First-principles data

DD-RSH-CAM gives Ca on the In site (Ca(In)) in InAs (indium monoarsenide) a distance from the Ca atom to its nearest neighbour, As (charge 0) of 2.77 Å and a displacement of the Ca atom from the lattice site (charge 0) of 0.62 Å.